1. amorphous SiO2 with 4.1 OH per nm², bis(ethylcyclopentadienyl)ruthenium adsorbed on a full inhibitor layer of pivalic acid (bound by tBuCOOH + OH* → C5H9O2* + H2O; 2.8 per nm²), 1.45 nm² cell: ωB97M-V//r2SCAN+rVV10 (remark: not checked against measurements; one patch of a glass that a learned potential made; the slab has a lower form) energy change on adsorption of the intact molecule (negative if bound) -0.81 eV
2. bare Mo(110), H2 adsorbed on a full inhibitor layer of diethyl sulfide (bound by Et2S → C2H5S* + C2H5*; 2.6 per nm²), 1.54 nm² cell: optB88-vdW//r2SCAN+rVV10 (remark: r2SCAN+rVV10 missed its lab check on layers' densities and losses; the reference surface relaxed to a lower form) energy change on adsorption of the intact molecule (negative if bound) -0.09 eV
3. clean TiN (100) facet, tricarbonyl(trimethylenemethane)ruthenium adsorbed, A = 1.16 nm² per cell: RPBE//r2SCAN+rVV10 (remark: not checked against measurements) energy change on adsorption of the intact molecule (negative if bound) 0.62 eV
4. amorphous Ta$_{2}$O$_{5}$ film surface with an areal OH density of 4.7/nm², MoCl5 adsorbed on a full inhibitor layer of (dimethylamino)trimethylsilane (bound by SiMe3(NMe2) + H* → SiC3H9* + C2H7N; 3.9 per nm²), less one molecule per cell,, A = 1.27 nm² per cell: optB88-vdW//r2SCAN+rVV10 (remark: not checked against measurements; one patch of a glass that a learned potential made; the slab has a lower form) energy change on adsorption of the intact molecule (negative if bound) -0.68 eV
5. amorphous Al$_{2}$O$_{3}$ film surface with an areal OH density of 7.2/nm², Mo(CO)6 adsorbed on a full inhibitor layer of hexanethiol (bound by HexSH + OH* → C6H13S* + H2O; 4.5 per nm²), A = 1.11 nm² per cell: ωB97M-V//r2SCAN+rVV10 (remark: not checked against measurements; one patch of a glass that a learned potential made; the slab has a lower form) energy change on adsorption of the intact molecule (negative if bound) -0.47 eV
6. bare W(110), (cyclopentadienyl)tris(dimethylamido)hafnium adsorbed on a full inhibitor layer of (dimethylamino)trimethylsilane (bound by SiMe3(NMe2) → SiC5H14N* + ½ H2; 2.0 per nm²), 1.48 nm² cell: optB88-vdW//r2SCAN+rVV10 (remark: not checked against measurements) energy change on adsorption of the intact molecule (negative if bound) -0.91 eV
7. amorphous HfO$_{2}$ film surface with an areal OH density of 6.7/nm², (cyclopentadienyl)tris(dimethylamido)hafnium adsorbed on a full inhibitor layer of butanoic acid (bound by nPrCOOH + OH* → C4H7O2* + H2O; 5.0 per nm²), less one molecule per cell,, A = 1.19 nm² per cell: r2SCAN+rVV10 (remark: not checked against measurements; one patch of a glass that a learned potential made) energy change on adsorption of the intact molecule (negative if bound) -0.98 eV
8. bare copper(111), NH3 adsorbed on a full inhibitor layer of acetylacetone (enol) (bound by Hacac → C5H7O2* + ½ H2; 2.7 per nm²), A = 1.48 nm² per cell: optB88-vdW//r2SCAN+rVV10 (remark: r2SCAN+rVV10 missed its lab check on layers' densities and losses; includes a rearrangement of the surface) energy change on adsorption of the intact molecule (negative if bound) -0.60 eV
9. native oxide of Co metal (wurtzite CoO(0001) model, 5.7 bridging OH groups per nm²), HfCl4 adsorbed on a full inhibitor layer of butanethiol (bound by BuSH + OH* → C4H9S* + H2O; 5.7 per nm²), less one molecule per cell,, A = 1.40 nm² per cell: optB88-vdW//r2SCAN+rVV10 (remark: not checked against measurements; includes a rearrangement of the surface; this method nearly closes the oxide's gap) energy change on adsorption of the intact molecule (negative if bound) -0.89 eV
10. bare ruthenium(0001), dicarbonyl(cyclopentadienyl)(ethyl)ruthenium adsorbed, A = 1.01 nm² per cell: rev-vdW-DF2//r2SCAN+rVV10 (remark: this method missed its lab check on desorption) energy change on adsorption of the intact molecule (negative if bound) -2.72 eV
11. amorphous Si$_{3}$N$_{4}$ film surface with NH$_{2}$ and NH site densities of 4.3 and 4.3 nm⁻², respectively, MoO2Cl2 adsorbed on a full inhibitor layer of benzoic acid (bound by PhCOOH + NH2* → C7H5O2* + NH3; 4.3 per nm²), less one molecule per cell,, A = 1.16 nm² per cell: HSE06-D3(BJ)//r2SCAN+rVV10 (remark: not checked against measurements; one patch of a glass that a learned potential made; the slab has a lower form) energy change on adsorption of the intact molecule (negative if bound) -0.76 eV
12. Cu2O(100) with 5.6 bridging OH per nm² (a model of copper's native oxide), tricarbonyl(trimethylenemethane)ruthenium adsorbed on a full inhibitor layer of butanethiol (bound by BuSH + OH* → C4H9S* + H2O; 5.6 per nm²), 1.43 nm² cell: optB88-vdW//r2SCAN+rVV10 (remark: not checked against measurements) energy change on adsorption of the intact molecule (negative if bound) -0.49 eV
13. hydroxylated m-ZrO$_{2}$($\bar{1}$11) with 4.5 bridging OH/nm², H2 adsorbed on a full inhibitor layer of (dimethylamino)trimethylsilane (bound by SiMe3(NMe2) + H* → SiC3H9* + C2H7N; 3.0 per nm²), A = 1.33 nm² per cell: r2SCAN+rVV10 (remark: this method missed its lab check on layers' densities and losses) energy change on adsorption of the intact molecule (negative if bound) -0.03 eV
14. bare cobalt(0001), MoOF4 adsorbed, A = 0.84 nm² per cell: rev-vdW-DF2//r2SCAN+rVV10 (remark: this method missed its lab check on desorption; the adsorbed molecule has a nearly broken bond) energy change on adsorption of the intact molecule (negative if bound) -1.09 eV
15. Ge(100)-p(2×2) (bare surface, buckled dimers), B2H6 adsorbed, A = 1.28 nm² per cell: optB88-vdW//r2SCAN+rVV10 (remark: not checked against measurements) energy change on adsorption of the intact molecule (negative if bound) -0.38 eV
16. clean C54-TiSi$_{2}$(001) surface, HfCl4 adsorbed on a full inhibitor layer of butanal (bound by butanal → C4H7O* + H*; 3.8 per nm²), less one molecule per cell,, A = 1.57 nm² per cell: optB88-vdW//r2SCAN+rVV10 (remark: not checked against measurements; the inhibitors move aside, over an unknown barrier; the slab has a lower form) energy change on adsorption of the intact molecule (negative if bound) -1.72 eV